First-principles data

Ag3SbSe4 in I-42m, electrons | HSE06 + spin-orbit coupling | thermopower S with 1e+18 carriers/cm³ at 300 K: -182 μV/K | thermopower S with 1e+19 carriers/cm³ at 300 K: -63 μV/K | thermopower S with 1e+20 carriers/cm³ at 300 K: -40 μV/K